Formula, Symmetry, System, Theory, Remark, Result
amorphous In-Zn oxide (In:Zn = 1:1), -, "O atom (neighbours Zn at 1.96 Å (which has 4 O), In at 2.12 Å (5 O), In at 2.13 Å (5 O), In at 2.23 Å (5 O); 3.53 Å from the defect) at an O vacancy (charge +2; the missing O was bonded to 4 In; nearest metals In at 1.8 Å, In at 2.3 Å, In at 2.7 Å, In at 2.7 Å and In at 3.4 Å)", r2SCAN ΔSCF, "not checked against measurements; a learned potential made the glass; the structure isn't a minimum in HSE06; includes a lasting rearrangement of the glass; without the cell's charged background, about 0.2 eV higher per unit of positive charge", ΔBE(O 1s) relative to the O mean in the defect-free film 0.39 eV
amorphous phase of In-Ga-Zn-O with 5:1:3 cation stoichiometry, -, "O atom (bonded to 1 In, 1 Ga and 1 Zn; 3.18 Å from the defect) at interstitial H (charge +1; as a hydroxyl; nearest metals Zn at 2.3 Å, In at 2.6 Å, In at 2.7 Å, In at 2.7 Å and Zn at 3.0 Å)", LAK on r2SCAN geometries, such values missed their lab check; a learned potential made the glass, ¹⁷O quadrupolar coupling constant C_Q 5.33 MHz
hydrogenated amorphous silicon carbon nitride (SiCN:H) with 39 at.% H (model composition Si36N22C28H54), -, "reaction Si-H + H2O → Si-OH + H2 of one molecule with one Si-H bond, reaction at Si having 1 Si–H, 1 Si–N and 2 Si–C bonds, cleaving a representative 1.49 Å bond to H that is coordinated to 1 Si", r2SCAN on r2SCAN+rVV10 geometries, not checked against measurements; the glass is a bond-switching model, insertion energy of the intact molecule from the gas phase to a site beside the bond in the empty glass -0.48 eV
gas-phase reaction SiH2I2 → SiI2 + H2, -, -, transition-state theory on r2SCAN-D4//PBE0-D3(BJ), not checked against measurements, log10(k∞/s⁻¹) at 200 °C -13.9; log10(k∞/s⁻¹) at 300 °C -9.1; log10(k∞/s⁻¹) at 400 °C -5.7
non-crystalline In-Zn oxide of metal composition In:Zn = 5:1, -, "O atom (bonded to 3 In and 1 Zn at 1.88 to 2.33 Å), pristine, quenched model 1", LAK on r2SCAN geometries, such values missed their lab check; a learned potential made the glass, ¹⁷O quadrupolar coupling constant C_Q 3.38 MHz
clean Mo(110), -, "In atom (in C2H6In; bonded to 2 C, and to 4 Mo of the surface) of the adsorbed product of the step InMe3 → InMe2* + Me*, coverage = 0.89/nm2", r2SCAN on r2SCAN+rVV10 geometries, the product may have lower forms, ground-state Bader charge of In 0.53 e; q_Bader(In) with the core hole (hole charge included) 0.49 e; Bader electrons gained by the adsorbate upon core-hole creation (overestimates the charge transfer) 1.02
CH3C(C)CH/TaSi2(10-12) (Si-terminated), -, -, rev-vdW-DF2, -, nearest surface Si distance from adsorbate C 1.87 Å; nearest surface Ta distance from adsorbate C 2.21 Å; max. C-C bond length (adsorbate) 1.51 Å; C–H bond distance in the adsorbate 1.10 Å
non-crystalline In-Zn oxide of metal composition In:Zn = 1:2, -, "In atom (with a share of the trapped electrons; neighbours O at 2.17, 2.20, 2.34 and 2.45 Å; nearest metal Zn at 2.68 Å; 2.53 Å from the defect) at interstitial H (charge -1; as a hydroxyl; nearest metals Zn at 2.5 Å, Zn at 2.5 Å, In at 2.5 Å, Zn at 2.6 Å and Zn at 2.8 Å)", HSE06 ΔSCF on r2SCAN geometries, "not checked against measurements; a learned potential made the glass; metals trap two of the electrons, and in HSE06 such forms are almost never as stable as charge +1; without the cell's charged background, about 0.2 eV higher per unit of positive charge", ΔBE(In 3d) relative to the In mean in the defect-free film 0.01 eV
hexagonal La2O3, -, Ti dopant on a La site, HSE06, this method missed its lab check on levels, "zero-phonon line for hole capture in charge state 0 4.07 eV; lattice relaxation energy for hole capture by the 0 charge state 1.46 eV; average phonon energy for hole capture in charge state 0 68 meV; Huang–Rhys factor S (lower bound, hole capture, q = 0) 21.6; classical hole capture barrier (q = 0) 1.17 eV; peak photon energy emitted if hole capture by the 0 charge state is radiative 2.61 eV"
gaseous CrO(OH)⁻, -, "quintet, anion of: hydroxooxochromium", ωB97X-D3(BJ), -, Hirshfeld partial charge on chromium 0.09 e; Hirshfeld (stockholder) charge of the terminal O directly attached to the central Cr -0.66 e; net Hirshfeld charge of the hydroxide ligand -0.43 e; Hirshfeld spin population on the Cr atom 3.97; net Hirshfeld spin population at the lone O ligand of the central Cr -0.04; OH ligand Hirshfeld spin population 0.07
amorphous phase of InGaZnO4 (270 K/ps quench), -, "O atom (bonded to 2 Ga and 2 Zn; 3.85 Å from the defect) at interstitial H (charge +1; as a hydroxyl; nearest metals Ga at 2.3 Å, Zn at 2.5 Å, Zn at 2.6 Å, Ga at 2.6 Å and Zn at 2.8 Å)", LAK on r2SCAN geometries, such values missed their lab check; a learned potential made the glass; includes a lasting rearrangement of the glass, ¹⁷O quadrupolar coupling constant C_Q -1.88 MHz
Ta(CH3O)2* → Ta(CH3O)* + CH3O* on Al-terminated Al3Ta(110), -, -, optB88-vdW//rev-vdW-DF2, the same calculation in rev-vdW-DF2 missed its lab check; the saddle has no imaginary mode on a rigid slab; an earlier saddle may be higher, "forward barrier Ea,fwd, referenced to the adsorbed reactant 0.61 eV"
H-free amorphous silicon oxycarbide with 9 at.% C (Si42C10O64 model), -, one He atom, r2SCAN+rVV10, "not checked against measurements; the glass is a bond-switching model; in some cells the top is approximate, as no saddle converged", "5-cell median of the bottleneck energy on the easiest permeation path through the glass, relative to the permeant in vacuum 0.12 eV; ZPE-corrected Ea for permeation (energy maximum on the lowest-barrier route through the amorphous solid, relative to the free gaseous permeant, median of 5 cells) 0.15 eV; median migration energy Em of 5 model cells (deepest site to the peak of the lowest-barrier path across the glass) 0.16 eV; zero-point-corrected migration barrier (maximum along the most favorable pathway through the glass, referenced to the deepest site, median of 5 simulation cells) 0.18 eV"
gaseous GaMe3, -, name: trimethylgallium (TMGa), CCSD(T)//ωB97X-D3(BJ), not checked against measurements; the ion is at best metastable, EA (adiabatic) -0.11 eV; anion VDE 0.63 eV
ferroelectric orthorhombic HfO2, -, "Mn_i diffusion, path: the lowest for long-range travel along one line, charge 0", r2SCAN, a change of spin could lower the barrier; a rival form or path lies close; the supercell may bias an open shell's anisotropy; not checked against measurements, diffusion barrier at -1.5% volume change under isotropic (hydrostatic) strain 2.303 eV; diffusion barrier at +1.5% volume change under isotropic (hydrostatic) strain 2.096 eV; diffusion barrier at +2% equibiaxial strain in the (001) plane 1.871 eV; hopping barrier at ε = -1% under uniaxial stress σ ∥ [100] 2.249 eV; hopping barrier at ε = +1% under uniaxial stress σ ∥ [100] 2.152 eV
AlRu, Pm-3m, Mg dopant on a Ru site, r2SCAN, not checked against measurements, "Mg impurity formation energy, referenced to bulk Mg and bulk Ru 0.73 eV"
"Si3H8 surface species on an WSi2(112) slab (tetragonal, Si-terminated)", -, -, RPBE//rev-vdW-DF2, the same calculation in rev-vdW-DF2 missed its lab check, adsorption energy ΔE_ads (exothermic negative) 0.28 eV; ΔEf [SiH4(g)/H2(g) reference] 0.48 eV
wurtzite AlN, P63mc, "C dopant on an Al site, charge +2, spin 1/2, about Cs symmetry, nucleus: C with 3 N at 1.41 Å, part of the defect, 2.76 Å from the atom with the most spin", HSE06, -, ¹³C Fermi contact term a 2.28 MHz; b(¹³C) (where A∥ = a + 2b) 0.51 MHz; Voronoi spin population of the atom 0.004 electrons; p-orbital spin population in the atom's PAW sphere -0.003 electrons
gas-phase reaction RuOF4 → RuF4 + O, -, -, r2SCAN+rVV10//PBE0-D3(BJ), not checked against measurements, ΔHr(T = 298 K) 378.5 kJ mol⁻¹
"Si(100)-(2×1) with two Cl atoms per dimer, one at each end", -, "surface Si atom (bonded to Cl and Si, and to 2 F of the adsorbate; level with the adsorbate-free surface's top heavy atom) beside reacted NF3 (split into N (on Si) and 3 × F (on Si)), coverage = 0.85/nm2", HSE06 ΔSCF on r2SCAN+rVV10 geometries, other products may be lower, Si 2p3/2 core-electron binding energy (CEBE) from the adsorbate-free substrate's vacuum level on a scale anchored to one measured line 108.29 eV; Si 2p3/2 relative binding energy (substrate line set to zero) 3.22 eV
hydroxylated m-ZrO2(-111) with 4.5 bridging OH groups per nm², -, "reaction O-Zr(NMe2)3* + H2O → O-Zr(NMe2)2(OH)* + HNMe2 (co-reactant's ligand exchange; following O-H* + Zr(NMe2)4 → O-Zr(NMe2)3* + HNMe2; the grafted Zr is bonded to two O of the surface), surface supercell of 1.33 nm²", HSE06-D3(BJ)//r2SCAN+rVV10, not checked against measurements, "ΔE_ads before reaction (negative if bound) -1.18 eV; energy of reaction between isolated reactants and isolated products -0.65 eV; best-site reaction energy including product desorption, from separated reactants to separated products (best of the sites found) -0.75 eV; pre-desorption reaction energy, from separated reactants to adsorbed products -0.81 eV; desorption energy of the gaseous product 0.16 eV"
regular Hf atom (as a self-trapping site) near the interface of amorphous HfO2 on amorphous SiO2, -, "1.7 Å into the amorphous HfO2 from interface 1, at a site bonded to 6 O, Fermi level at the VBM of amorphous HfO2", r2SCAN, one site in one model; not checked against measurements, "relative formation energy at q = 0, referenced to the neutral site as built 0.00 eV; relative formation energy at q = -1, referenced to the neutral site as built 4.28 eV; relative formation energy at q = -2, referenced to the neutral site as built 8.98 eV"
clean W(110), -, "phenylphosphonic acid adsorbed, supercell area of 1.13 nm²", RPBE//r2SCAN+rVV10, not checked against measurements, molecular adsorption energy (negative if bound) -1.62 eV
the reaction MoBr4(g) + 8 SiH2Cl2(g) → MoSi2(s) + 4 SiCl4(g) + 2 SiBr2(g) + 8 H2(g), -, -, r2SCAN+rVV10//rev-vdW-DF2, "this method missed its lab check, putting depositions too far uphill", reaction energy without zero-point or thermal corrections -0.49 eV; reaction free energy at 200 °C with each gas at 1 bar -2.83 eV; reaction free energy at 300 °C with each gas at 1 bar -3.23 eV; reaction free energy at 400 °C with each gas at 1 bar -3.65 eV